{"compound": "Sr₃La(CN₂)₂F₅ (11-2) surface", "space_group": "Cm", "method": "DFT (r2SCAN)", "remark": "may be polar", "surface energy [J/m²]": 1.0}
{"compound": "LiTl₇Ti₈W₈O₄₀F₈ (010) surface", "space_group": "Cm", "method": "DFT (r2SCAN)", "surface energy [J/m²]": 0.6}
{"compound": "Cu2InSe2S", "space_group": "Cc", "system": "(010) surface", "method": "DFT (r2SCAN)", "surface energy [J/m²]": 0.5}
{"compound": "CsMoN2", "space_group": "Pbcm", "system": "(001) surface", "method": "DFT (r2SCAN)", "surface energy [J/m²]": 0.7}
{"compound": "NbXe₈I₇F₅₆ (112) surface", "space_group": "I4", "method": "r²SCAN+rVV10", "surface energy [J/m²]": 0.2}
{"compound": "Ba3Pt4Sb4", "space_group": "Immm", "system": "(101) surface", "method": "r²SCAN+rVV10", "surface energy [J/m²]": 0.6}
{"compound": "Tl₃SiTe₃ (10-1) surface", "space_group": "P-1", "method": "r²SCAN+rVV10", "surface energy [J/m²]": 0.3}
{"compound": "Zr₂Zn₃Ga₃ (001) surface", "space_group": "Pmmm", "method": "DFT (r2SCAN)", "surface energy [J/m²]": 1.6}
{"compound": "FeSbS", "space_group": "P21/c", "system": "(001) surface, no spin", "method": "r²SCAN+rVV10", "surface energy [J/m²]": 1.4}
{"compound": "Tb2Ir2Hg", "space_group": "C2/c", "system": "(11-1) surface", "method": "DFT (PBEsol)", "surface energy [J/m²]": 1.4}
{"compound": "ThAl₂ (10-10) surface", "space_group": "P6₃/mmc", "method": "r²SCAN+rVV10", "surface energy [J/m²]": 1.5}
{"compound": "FeAsS", "space_group": "P21/c", "system": "(001) surface, no spin", "method": "r²SCAN+rVV10", "surface energy [J/m²]": 1.5}
{"compound": "chalcopyrite copper aluminum telluride (112) surface", "method": "DFT (r2SCAN)", "remark": "may be polar", "surface energy [J/m²]": 0.5}
{"compound": "K₂MgSnTe₄ (110) surface", "space_group": "I-42m", "method": "r²SCAN+rVV10", "surface energy [J/m²]": 0.3}
{"compound": "Ta₆MnAl₆ (11-26) surface", "space_group": "R-3m", "method": "DFT (r2SCAN)", "surface energy [J/m²]": 2.4}
{"compound": "Hf₂Mn₃Ni (10-17) surface", "space_group": "R-3m", "method": "DFT (r2SCAN)", "surface energy [J/m²]": 2.4}